Simulation summary

Formula	Symmetry	System	Theory	Remark	VBM depth below vacuum [eV]
CaZnAs	C2/m	(010) surface, 6.3 Å film	r2SCAN	-	3.5
ordered AgGaS0.5Se1.5	No. 5	(1 0 0) surface plane, 5.4 Å slab	r2SCAN	-	6.2
NbInO4	No. 12	(0 0 1) surface plane, 13.3 Å slab	r2SCAN	-	8.5
As2Te3	-	atomically thin sheet	PBEsol	-	4.9
MoWZrS6	No. 8	atomically thin sheet, 2-layer-thick film	HSE06+D3	-	6.5
PdCs2H4	No. 136	(1 0 0) surface plane, 6.1 Å slab	r2SCAN	-	4.1
Ca3STe2	P63/mmc	(10-10) surface, 11.0 Å film	PBEsol	doubtful: the cells may differ in a second way, such as a distortion that only some of them made, so their differences needn't come from the stated change	4.0
AlTaN2	No. 156	(11-20) surface plane, 4.7 Å slab	r2SCAN	-	3.3